First-principles data

Task: estimate the SevenNet-l3i5+D3(BJ) (machine-learned potential) result for monoclinic WMoS2Se2 in No. 6.
Answer: bulk modulus B0 55 GPa